| crystal | case | method | remark | result |
|---|---|---|---|---|
| distorted, bare (100) slab of cubic TaN | surface Ta atom (bonded to 5 N, and to Mo of the adsorbate; 0.5 Å below the adsorbate-free surface's top heavy atom) beside the adsorbed product of the step MoO2Cl2 → MoO2Cl* + Cl*, surface concentration Γ = 0.65 nm⁻² | RPBE ΔSCF on r2SCAN+rVV10 geometries | its lab check passed, but had no case like this; the thin slab distorts; the surface is metastable, as it has a lower form; the program warned about the relaxation's electronic state; the slab is probably too thin, so it may be 0.4 eV off; the product may have lower forms | XPS chemical shift of Ta 4f7/2 from the substrate component -0.55 eV |
| hydroxylated anatase TiO2(001), with 4.7 terminal OH per nm² | Ta atom (in C10H31N5Ta; bonded to 5 N, and to O of the surface) of reacted Ta(NMe2)5 (turned into C10H31N5Ta (with H from the slab, on O)), coverage 0.78 per nm² | r2SCAN ΔSCF on r2SCAN+rVV10 geometries | not checked against measurements; the real surface's full reconstruction is left out; other products may be lower; less sure for a transition metal in a compound | Ta 4f7/2 core-level shift vs. Ta bonded to 5 N in gas-phase pentakis(dimethylamido)tantalum 0.47 eV; initial-state part of the Ta 4f7/2 shift (relative to Ta bonded to 5 N in gaseous Ta(NMe2)5) 1.41 eV; final-state (screening) part of the Ta 4f7/2 shift (relative to Ta bonded to 5 N in gaseous Ta(NMe2)5) -0.94 eV |
| clean m-HfO₂(1̄11) | Ta atom (in F4Ta; bonded to 4 F, and to 3 O of the surface) of reacted TaF5 (split into F4Ta (on Hf and O) and F (on Hf)), surface concentration Γ = 0.76 nm⁻² | r2SCAN ΔSCF on r2SCAN+rVV10 geometries | not checked against measurements; other products may be lower; less sure for a transition metal in a compound | ΔBE(Ta 4f7/2) vs. gas-phase TaF₅ (reference Ta bonded to 5 F) -3.45 eV; ΔBE_initial(Ta 4f7/2) vs. Ta bonded to 5 F in TaF₅(g) -1.31 eV; final-state component ΔE_final of the Ta 4f7/2 shift from Ta bonded to 5 F in TaF₅ gas -2.14 eV |
| amorphous Ta₂O₅ bearing 4.7 OH groups per square nanometer | Ta atom (in C12H29N3Ta; bonded to 3 N, and to 2 O of the surface) of the adsorbed product of the step O-H* + Ta(NtBu)(NEt2)3 → O-Ta(NtBu)(NEt2)2* + HNEt2, surface concentration Γ = 0.79 nm⁻² | r2SCAN ΔSCF on r2SCAN+rVV10 geometries | not checked against measurements; one small patch, and a learned potential made the glass; the surface is metastable, as it has a lower form; the product may have lower forms; less sure for a transition metal in a compound | core-level Ta 4f7/2 binding-energy shift (relative to Ta bonded to 4 N in gaseous Ta(NtBu)(NEt2)3) -0.49 eV; initial-state part of the Ta 4f7/2 shift (relative to Ta bonded to 4 N in gaseous Ta(NtBu)(NEt2)3) 0.29 eV; final-state (screening) part of the Ta 4f7/2 shift (relative to Ta bonded to 4 N in gaseous Ta(NtBu)(NEt2)3) -0.78 eV |